DFT results

[r2SCAN+rVV10] Pu₃InRb₃S₈ [R3̄m]: spin polarization of the current = 100 %
[r2SCAN meta-GGA] AlCu₂SrSi [Imm2]: ΔHf = -0.29 eV per atom
[r2SCAN meta-GGA] CaIn3Sn [Cmcm], 119Sn Mössbauer spectrum: Sn IS vs. CaSnO₃ or SnO₂ = 2.23 mm/s, Sn quadrupole splitting = 0.59 mm/s, tin electric field gradient (Vzz) = -7.07 ×10²¹ V/m², EFG asymmetry parameter η at the Sn site = 0.05
[r2SCAN+rVV10 shifted to the HSE06 gap] PSeCl [C2/m]: index of refraction at 23° to the a-axis for a wavelength of 589 nm = 2.14, refractive index at 589 nm at 31° to the c axis = 2.43, real part of the refractive index for E ∥ b at 589 nm = 2.71
[r2SCAN+rVV10 shifted to the HSE06 gap] HfAu₂Te₃ [C2/m]: theoretical onset–gap separation (E_onset − E_gap) = 0.30 eV, E_onset (direct absorption, α = 10/μm) = 1.55 eV, direct optical absorption coefficient α at λ = 589 nm = 31 per μm, ideal solar cell efficiency η (thickness L = 0.5 μm, direct absorption) = 22.5 %
[r2SCAN meta-GGA] Hf3NiAl2N [Fd-3m]: lightness in the CIE L*a*b* color space = 75, a* (CIELAB colour) = -1, color parameter b* = 4, CIE 1976 a,b chroma = 4
[HSE06 hybrid DFT] C₁₂H₁₆Br₂O₂ [P1̄]: theoretical band gap = 4.44 eV
[r2SCAN meta-GGA] La3Mg4Sn4 [Immm]: bulk modulus B = 50.3 GPa